Formula, Space group, Case, Functional, Remark, Result
amorphous Y2Si2O7 network, -, "one Ne atom, guest stationary in the most stable position of one cell, its centre 2.5 Å from the nearest atom of the empty glass, nearest guest–host pair Ne–O at 2.56 Å", r2SCAN+rVV10, a learned potential made the glass, highest harmonic eigenfrequency of the guest with the glass immobilised 200 cm⁻¹; 2nd highest guest harmonic frequency in the frozen-host approximation 180 cm⁻¹; 3rd highest harmonic frequency of the guest (host atoms fixed) 120 cm⁻¹
the reaction Al(CH3CH(CH2)CH3)3Cl* + RuCl3* → Al(CH3CH(CH2)CH3)2Cl* + Ru(CH3CH(CH2)CH3)Cl3* on Al/Ru-terminated RuAl(110), -, -, RPBE//rev-vdW-DF2, -, ΔE‡ from the separately adsorbed reactants 0.60 eV
V2AlC (vanadium aluminium carbide), P63/mmc, "B(i) migration, at the energy maximum along the (001) in-plane migration path, 4 Al and 2 V around B", r2SCAN, -, Bader charge on B -2.33 e; V_Bader(B) 17.1 Å³
a free-standing (011) film of 8 cation layers cut from polar orthorhombic (Pca21) ZrO2, -, "polar axis c, at -1.5% biaxial strain, bare", r2SCAN+rVV10, not checked against measurements; includes the effect of the field from its faces' net charge; it may have no barrier to the lower form; only metastable, "slab excess energy over the equally strained bulk, divided by the combined area of both faces 2.099 J m-2; total energy minus that of the strain-free bulk P21/c structure 653.8 meV per cation; energy relative to the most stable structure found for this film 164 meV per cation"
a-InZnO (In:Zn = 2:1), -, H on metal at interstitial H (charge -1), LAK on r2SCAN geometries, "such values missed their lab check, which had only other elements; a learned potential made the glass; some sites may ionize in a larger cell; some sites aren't minima in HSE06; some sites include a lasting rearrangement of the glass; most sites probably have a lower form", "mean ²H abs(C_Q), 4 sites bonded to 2 Zn 0.059 MHz"
4H-carborundum, -, "Si(C)-F(i), 4H polytype, charge 0, spin 1/2, on the hexagonal site of C, about Cs symmetry, nucleus: C with 4 Si at 1.85 to 1.91 Å, 3.19 Å from the atom with the most spin, mean of 2 alike", DD-PBE0 on HSE06 geometries, this charge is never the stable one, ¹³C isotropic hyperfine parameter a_iso 7.23 MHz; ¹³C anisotropic hyperfine parameter b (A∥ = a + 2b) 4.70 MHz; integrated spin magnetization in the atom's Voronoi volume 0.040 electrons
H interstitial in an amorphous In-La mixed oxide (In:La = 5:1 by moles of metal), -, -, HSE06, "a learned potential made the glass; not checked against measurements; some of its traps are shallow in r2SCAN, and may ionise in a larger cell", standard deviation across sites of the energy of a hydroxyl next to two trapped electrons relative to the hydride in charge state -1 0.29 eV
interstitial Ag in amorphous Ga2O3, -, "charge state q = +2, lowest-energy site per supercell, averaged over supercells", r2SCAN, a learned potential made the glass, Bader charge of Ag 0.94 e; net spin moment 1 μB
α-cristobalite SiO2(101) surface with 4.9 single silanol groups per nm², -, "band of the Si-O stretch of OH bonded to Hf and Si (mixed with the Hf-O stretch of O bonded to Hf and La; one mode per cell) at the reacting site after the step La-O-H* + HfCl4 → La-O-HfCl3* + HCl (earlier: LaCp3 binds at O-H and loses Cp as CpH, then H2O replaces the grafted group's Cp with OH, releasing CpH (twice)), slab model with a cell area of 1.6 nm²", rev-vdW-DF2, such values missed their lab check in r2SCAN+rVV10; the product may have lower forms, harmonic frequency 805 cm⁻¹
ferroelectric orthorhombic hafnium(IV) oxide, -, "C(O)-Sc(Hf), charge 0, spin 1/2, on the O site with 3 Hf at a mean 2.10 Å, about C1 symmetry, nucleus: Hf with 6 O at 2.09 to 2.36 Å and 1 C at 2.21 Å, 2.21 Å from the atom with the most spin", DD-PBE0 on HSE06 geometries, this charge is never the stable one; the electron may be partly the host's own; the isotropic part lacks core polarization, A_iso(¹⁷⁷Hf) 36.6 MHz; ¹⁷⁷Hf dipolar HFC A_dip (A∥ = A_iso + 2A_dip) 7.38 MHz
elemental silicon-I, -, "Pt(Si)-Sb(Si), charge 0, spin 1/2, about Cs symmetry, nucleus: Si with 4 Si at 2.35 to 2.37 Å, 5.94 Å from the atom with the most spin, mean of 2 alike", HSE06, the isotropic part lacks core polarization, A_iso(²⁹Si) -20.7 MHz; silicon-29 dipolar hyperfine coupling constant (A∥ − A_iso)/2 -2.61 MHz
F-43m ZnTe containing 5.6×10²⁰ cm⁻³ of Cl_Te defects (3.12% of Te sites), -, "non-SOC calculation, ordered array of charge-neutral dopants, undoped r2SCAN+rVV10 cell parameters", HSE06 on r2SCAN geometries, not checked against measurements; its carriers are neither clearly free nor bound, E_V(doped) − E_V(undoped) with the host cores aligned -0.075 eV; spectral weight retained by the valence band edge 95 %; Cl character of the VBM 0.4 %
B at the bcc W Σ5 (210)[001] symmetric tilt GB, -, 0.90 nm² per solute atom, r2SCAN, only its sign was checked against measurements; may depend strongly on the coverage; the fracture surfaces are metastable, "Δ(2γ_int) per solute atom in the Rice-Wang model, solute at its most stable site on either fracture surface (negative = embrittling) 0.28 eV"
"unsupported ultrathin film of alpha-phase Ga2O3 (corundum, R-3c) consisting of 10 cation layers parallel to (10-10)", -, "Miller indices referred to a 5.0 × 5.0 × 13.4 Å cell, 7 H2O adsorbed per 67 Å² surface cell on each side", r2SCAN+rVV10, this method missed its lab check, "surface energy (mean of both faces, relative to the crystal and free H2O at 0 K) -0.48 J m-2; integral adsorption energy per H2O, starting from the uncovered film (negative for exothermic uptake) -1.504 eV"
a-GaZnO (Ga:Zn = 1:1), -, "O atom (bonded to 2 Ga and 1 Zn; 3.60 Å from the defect) at an O vacancy with one H 2.2 Å away (charge -1; as H on metal; the missing O was bonded to 2 Ga and 2 Zn; the metals nearest to the vacant site are Ga at 1.4 Å, Ga at 1.6 Å, Zn at 2.1 Å, Zn at 2.6 Å and Zn at 2.7 Å)", LAK on r2SCAN geometries, such values missed their lab check; a learned potential made the glass; metals trap two of the electrons, ¹⁷O quadrupole coupling C_Q (eQV_zz/h) 5.49 MHz
H-adsorbed β-Si3N4(10-10) (9.1 atoms/nm² added to the pristine surface), -, "reaction H(g) → H(surface), in-plane supercell area: 1.32 nm2", rev-vdW-DF2//r2SCAN+rVV10, "not checked against measurements; a rebuilt layer, which a real surface needn't reach", average ΔE of reaction over the coverage range from zero to the present coverage -3.89 eV